Simulation summary

## glassy Hf₀.₈Ta₀.₁₅La₀.₀₅O₂.₀₅
r2SCAN+rVV10 results
remark: a learned potential made the glass
specific heat capacity in the harmonic approximation at 100 K: 0.118 J/(g K)
specific heat capacity in the harmonic approximation at 150 K: 0.173 J/(g K)
specific heat capacity in the harmonic approximation at 200 K: 0.217 J/(g K)
specific heat capacity in the harmonic approximation at 250 K: 0.250 J/(g K)
specific heat capacity in the harmonic approximation at 300 K: 0.274 J/(g K)
specific heat capacity in the harmonic approximation at 400 K: 0.305 J/(g K)

## glassy C-H (9 at.% H, balance C, mass density 2.276 g cm⁻³)
r2SCAN+rVV10 results
remark: a learned potential made the glass
specific heat capacity in the harmonic approximation at 100 K: 0.131 J/(g K)
specific heat capacity in the harmonic approximation at 150 K: 0.280 J/(g K)
specific heat capacity in the harmonic approximation at 200 K: 0.448 J/(g K)
specific heat capacity in the harmonic approximation at 250 K: 0.621 J/(g K)
specific heat capacity in the harmonic approximation at 300 K: 0.789 J/(g K)
specific heat capacity in the harmonic approximation at 400 K: 1.09 J/(g K)

## glassy In₀.₅₃Ge₀.₂₂Zn₀.₁₃Al₀.₁₂O₁.₅₄₅
r2SCAN+rVV10 results
remark: a learned potential made the glass
specific heat capacity in the harmonic approximation at 100 K: 0.185 J/(g K)
specific heat capacity in the harmonic approximation at 150 K: 0.269 J/(g K)
specific heat capacity in the harmonic approximation at 200 K: 0.335 J/(g K)
specific heat capacity in the harmonic approximation at 250 K: 0.385 J/(g K)
specific heat capacity in the harmonic approximation at 300 K: 0.422 J/(g K)
specific heat capacity in the harmonic approximation at 400 K: 0.471 J/(g K)

## non-crystalline W–Zr (60 at.% W and 40 at.% Zr)
DFT (r2SCAN) results
remark: a learned potential made the glass
specific heat capacity in the harmonic approximation at 100 K: 0.123 J/(g K)
specific heat capacity in the harmonic approximation at 150 K: 0.146 J/(g K)
specific heat capacity in the harmonic approximation at 200 K: 0.155 J/(g K)
specific heat capacity in the harmonic approximation at 250 K: 0.160 J/(g K)
specific heat capacity in the harmonic approximation at 300 K: 0.163 J/(g K)
specific heat capacity in the harmonic approximation at 400 K: 0.166 J/(g K)